Simulation summary

r²SCAN gives HfTa2AlC2 in P63/mmc a mean Bader basin volume V$_{Bader}$ of Hf of 10.8 Å^3, a mean Bader basin volume V$_{Bader}$ of Ta of 15.3 Å^3, a mean Bader basin volume V$_{Bader}$ of Al of 16.8 Å^3 and a mean Bader basin volume V$_{Bader}$ of C of 12.0 Å^3.
r²SCAN+U predicts that monoclinic MgNi$_2$O$_4$ in Cm, no. 8 has an electron effective mass along an axis tilted 7 degrees from [101] of 1.0 m₀, an electron effective mass along an axis tilted 13 degrees from [10$\bar{1}$] of 1.1 m₀ and an electron effective mass m$_e$* along the b direction of 1.2 m₀.
HSE predicts that Na3Ho2BiO6 in C2/m (remark: 4f levels left out) has a calculated E$_g$^dir of 4.46 eV.
r²SCAN gives LaPdP in I41md a mean Bader basin volume V$_{Bader}$ of La of 21.2 Å^3, a mean Bader basin volume V$_{Bader}$ of Pd of 20.9 Å^3 and a mean Bader basin volume V$_{Bader}$ of P of 21.7 Å^3.